Computed values

rhombohedral TlNbF6 (R-3m) was studied in DFT-r2SCAN, where its magnetic moment per atom equals 0.00 μB per atom.
tetragonal PaBO4 (I41/a) was studied in r²SCAN+rVV10, where its magnetic moment per atom equals 0.00 μB per atom.
monoclinic CrSO4·H2O (C2/c) was studied in DFT-PBE, where its magnetic moment per atom equals 0.00 μB per atom.
triclinic Ca4TiSn3O12 (P-1) was studied in DFT-HSE06, where its magnetic moment per atom equals 0.00 μB per atom.